{"compound": "tetragonal Mn4ScN5", "space_group": "I4/m", "method": "r²SCAN", "bulk modulus [GPa]": 203}
{"compound": "cubic Ra2OsO6", "space_group": "Fm-3m", "method": "r²SCAN", "density [g/cm³]": 8.27, "energy above competing phases [meV/atom]": -83, "cohesive energy [eV/atom]": 5.16}